Calculated properties

r²SCAN+U run on BiFeO3 (bismuth ferrite) (Pcca), (0 1 2) surface plane finished: ionization potential = 5.2 eV
r²SCAN+rVV10 run on Te2S(1 0 0) surface (C2) finished: ionization potential = 5.0 eV
r2SCAN run on MoO3 (molybdenum(VI) oxide) (R3c), (11-20) surface plane finished: ionization potential = 8.4 eV; vs measured: MoO3 (Pnma): ionisation energy = 9.5 eV
r2SCAN run on TlBa4In3O10(1 1 0) surface (Pma2) finished: ionization potential = 3.9 eV
r2SCAN run on Zn9O8F2 (P-4m2), (001) surface finished: ionization potential = 7.8 eV
r2SCAN run on Hf5O9F2 (P21), (001) surface finished: ionization potential = 7.6 eV
r2SCAN run on SrMnSiO5(1 1 0) surface (P-1) finished: ionization potential = 6.4 eV
r2SCAN run on LaAl3C3(10-10) surface (P63mc) finished: ionization potential = 3.8 eV
r2SCAN run on ZnO (zinc oxide) (Cmcm), (0 0 1) surface plane finished: ionization potential = 5.4 eV; vs measured: ZnO (P63mc): ionisation energy = 7.3 eV (n-type, depends on adsorbed gases)
r²SCAN+rVV10 run on AlTaMoO6(1 0 0) surface (Cmmm) finished: ionization potential = 5.5 eV
r²SCAN+rVV10 run on KNbTe2(11-20) surface (P63/mmc) finished: ionization potential = 3.7 eV
r2SCAN run on MgNbO3(0 1 1) surface (P-1) finished: ionization potential = 3.8 eV
r2SCAN run on MgBeS2(1 1 0) surface (Pna21) finished: ionization potential = 7.0 eV
r²SCAN+rVV10 run on LiTlBaMgCrO4(PO4)2(0001) surface (P-3), treated as non-magnetic finished: ionization potential = 9.2 eV
r²SCAN+rVV10 run on Cd2GeTe4(1 0 0) surface (I-4) finished: ionization potential = 5.0 eV
r²SCAN+rVV10 run on Al2O3 (P-3m1), (0001) surface finished: ionization potential = 9.0 eV
r²SCAN+rVV10 run on BiAlS3(0 0 1) surface (P21/m) finished: ionization potential = 6.5 eV
r2SCAN run on BaTa2O6 (barium metatantalate) (Fm-3m), (3 1 1) surface plane finished: ionization potential = 6.7 eV
r²SCAN+rVV10 run on InSbS4(0 0 1) surface (P2/m) finished: ionization potential = 6.6 eV
r²SCAN+rVV10 run on Ga3AsSe3(0 1 0) surface (Cm) finished: ionization potential = 5.5 eV
r2SCAN run on CaLuAlO4 (Pnma), (121) surface finished: ionization potential = 5.8 eV
r2SCAN run on MgZnTa4O12 (Cmmm), (010) surface finished: ionization potential = 8.0 eV
r2SCAN run on VS (vanadium monosulfide) (P63/mmc), (1 1 0) surface plane finished: ionization potential = 4.9 eV
r2SCAN run on NiGeO3 (R-3), (0001) surface finished: ionization potential = 5.3 eV